Task: estimate the r²SCAN+rVV10 result for Bi9Sn8Te9 in C2/m, #12.
Answer: magnetic moment 0.0 μ_B/atom

Q: What does r2SCAN meta-GGA give for LiTa3Si6N12 in P63/mcm, #193?
A: The magnetic moment is 0.0 μ_B/atom.

Task: estimate the r2SCAN meta-GGA result for Ga4SnS7 in Pc, #7.
Answer: magnetic moment 0.0 μ_B/atom

Task: estimate the DFT (PBEsol) result for Ba2Si in Pnma, #62.
Answer: magnetic moment 0.0 μ_B/atom

Q: What does r2SCAN meta-GGA give for YZr2N3 in P4/nmm, #129?
A: The magnetic moment is 0.0 μ_B/atom.

Task: estimate the r2SCAN meta-GGA result for CoNi6Pb in P4/nmm, #129 (remark: the magnetic order is undecided).
Answer: magnetic moment 0.7 μ_B/atom

Q: What does r2SCAN meta-GGA give for CaCo4B in P6/mmm?
A: The magnetic moment is 0.0 μ_B/atom.

Q: What does r2SCAN meta-GGA give for Zr3NiN in Cmcm, #63?
A: The magnetic moment is 0.0 μ_B/atom.

Task: estimate the r2SCAN meta-GGA result for Pt5Te4 in I4/m.
Answer: magnetic moment 0.0 μ_B/atom

Q: What does r2SCAN meta-GGA give for NaTlCaLu4O8 in P2/c, #13?
A: The magnetic moment is 0.0 μ_B/atom.

Q: What does r2SCAN meta-GGA give for Ca2ScAlO5 in Ima2, #46?
A: The magnetic moment is 0.0 μ_B/atom.

Task: estimate the r2SCAN meta-GGA result for MnFe3N4 in P-43m, #215.
Answer: magnetic moment 0.1 μ_B/atom

Task: estimate the r²SCAN+rVV10 result for Na4BC11(BH4)2 in C2, #5.
Answer: magnetic moment 0.0 μ_B/atom

Q: What does r2SCAN meta-GGA give for ordered Ba0.25Sr0.75Te0.5Se0.5 in R3m, #160?
A: The magnetic moment is 0.0 μ_B/atom.

Q: What does r²SCAN+rVV10 give for defect chalcopyrite CdAl2Se4 in I-4, #82?
A: The magnetic moment is 0.0 μ_B/atom.

Q: What does r2SCAN meta-GGA give for FeCoP in P-62m (remark: the magnetic order is undecided)?
A: The magnetic moment is 0.7 μ_B/atom.